{"formula": "AsGa", "case": "vacancy–Si defect pair (Vac(As)–Si(As)), net spin 1 μB at charge +1 and 0 μB at charge 0", "xc": "DFT-HSE06", "remark": "one charge is never the lowest (negative U); one vibration describes it poorly; such values missed their lab check", "ħω_eff, charge state q = +1, along the +1/0 configuration coordinate [meV]": 10, "dimensionless Huang–Rhys coupling constant S for the defect relaxing in charge state 0 from its charge +1 geometry": 55, "ħω_eff, charge state q = 0, along the +1/0 configuration coordinate [meV]": 12, "PL FWHM (0 K, electron capture, initial charge +1) [eV]": 0.13}
{"formula": "monoclinic HfO2", "sg": "P21/c", "case": "N on O's site next to a vacancy of O, on the O site with 4 Hf neighbours at a mean 2.20 Å and the O site with 3 Hf neighbours at a mean 2.08 Å, net spin 1 μB at charge +2 and 0 μB at charge +1, in a metastable form at charge +2", "xc": "DFT-r2SCAN", "remark": "one charge is never the lowest (negative U); such values missed their lab check", "ħω_eff, charge state q = +2, along the +2/+1 configuration coordinate [meV]": 22, "ΔE_rel at q = +1, initial geometry q = +2 [eV]": 1.15, "dimensionless Huang–Rhys coupling constant S for the defect relaxing in charge state +1 from its charge +2 geometry": 37, "ħω_eff, charge state q = +1, along the +2/+1 configuration coordinate [meV]": 26, "PL FWHM (0 K, electron capture, initial charge +2) [eV]": 0.51}